Computed values

We ran SevenNet-0 (machine-learned potential) on MgGa₂GeN₄ (space group Pm, No. 6) and found that its ΔEf is -0.5 eV per atom. When Zr₂S₂SeTe (space group P3m1, No. 156) is calculated with BEEF-vdW, the ΔEf is -1.4 eV per atom. When Zn4Se3Te (space group Cm) is calculated with rev-vdW-DF2, the ΔEf is -0.6 eV per atom. We ran DFT (LDA) on LiTaN2 (space group R-3m) (remark: doubtful: it includes the strain energy of another functional's geometry) and found that its ΔEf is -1.3 eV per atom. We ran SevenNet-l3i5 (machine-learned potential) on NbWRuC (space group P-6m2, No. 187) and found that its ΔEf is -0.1 eV per atom. When Ga₂AlIn₂Sb₅ (space group R3m, No. 160) is calculated with DFT-PBEsol, the ΔEf is -0.1 eV per atom. When LiAg₂Ga₃O₆ (space group C2/m, No. 12) is calculated with PBEsol+D3(BJ), the ΔEf is -1.5 eV per atom. When BeHgS₂ (space group I-42d, No. 122) is calculated with DFT-r2SCAN, the ΔEf is -0.7 eV per atom. We ran vdW-DF3-opt1 on Ti3InGa2 (space group P4/mmm) (remark: doubtful: it includes the strain energy of another functional's geometry) and found that its ΔEf is -0.4 eV per atom. We ran DFT-PBEsol on BaPt2Zn3 (space group P6/mmm) and found that its ΔEf is -0.5 eV per atom. When BaCu₂Al (space group R-3m, No. 166) is calculated with DFT-r2SCAN, the ΔEf is -0.2 eV per atom. We ran RPA@r2SCAN on CaB₂GeO₆ (space group R-3, No. 148) and found that its ΔEf is -2.6 eV per atom. We ran DFT-HSE06 on Fe₂CoSn₃ (space group Cmmm, No. 65) and found that its ΔEf is 0.0 eV per atom. When cubic perovskite BaNbO₃ is calculated with DFT-HSE06, the ΔEf is -2.9 eV per atom. We ran SevenNet-l3i5 (machine-learned potential) on Sr2BiSbO6 (space group R-3) and found that its ΔEf is -2.1 eV per atom. We ran DFT-PBEsol on Ag₂GaAl₂ (space group P2/m, No. 10) and found that its ΔEf is 0.1 eV per atom. When Cs₂AgAuCd₂Se₄ (space group C2/m, No. 12) is calculated with DFT-r2SCAN, the ΔEf is -0.9 eV per atom. We ran DFT-r2SCAN on Sr3ZnN2O (space group P4/mmm) (remark: doubtful: two programs disagree under PBEsol) and found that its ΔEf is -1.4 eV per atom. When HfPt₃Zr₄N₂ (space group Fmmm, No. 69) is calculated with DFT (LDA) (remark: doubtful: it includes the strain energy of another functional's geometry), the ΔEf is -0.7 eV per atom. We ran rev-vdW-DF2 on Hf3S (space group R-3c) and found that its ΔEf is -0.7 eV per atom. When BaHgO₂ (space group P6₃/mmc, No. 194) is calculated with DFT (LDA) (remark: doubtful: it includes the strain energy of another functional's geometry), the ΔEf is -1.8 eV per atom. We ran DFT-HSE06 on Ta₂VGeSi₅ (space group C2, No. 5) (remark: doubtful: it includes the strain energy of another functional's geometry) and found that its ΔEf is -0.5 eV per atom. When YPdP (space group F-43m) is calculated with DFT-PBEsol, the ΔEf is -1.1 eV per atom. We ran DFT (LDA) on CaFeMnGe₂ (space group I-4m2, No. 119) and found that its ΔEf is -0.4 eV per atom. When Pd₅InGe (space group P4/mmm, No. 123) is calculated with DFT-PBEsol, the ΔEf is -0.5 eV per atom. We ran RPA@r2SCAN on Ti₂InN (space group R3m, No. 160) and found that its ΔEf is -1.1 eV per atom. When Ru₇Al (space group Fm-3m, No. 225) is calculated with rMS-RPBEl, the ΔEf is 0.0 eV per atom. When Li₂PdO₃ (space group C2/m, No. 12) is calculated with SOGGA11 (remark: doubtful: it includes the strain energy of another functional's geometry), the ΔEf is -1.1 eV per atom. We ran MACE-MPA-0 (machine-learned potential) on AuIn₂SnBi (space group P3m1, No. 156) and found that its ΔEf is -0.1 eV per atom. When ZrNbMo2Ge2 (space group P4mm) is calculated with TM, the ΔEf is -0.5 eV per atom. We ran DFT-HSE06 on ScInSe₂ (space group Amm2, No. 38) and found that its ΔEf is -1.1 eV per atom. When Ca2ZnSSe2 (space group Cmc21) is calculated with TPSS (remark: doubtful: it includes the strain energy of another functional's geometry), the ΔEf is -1.6 eV per atom.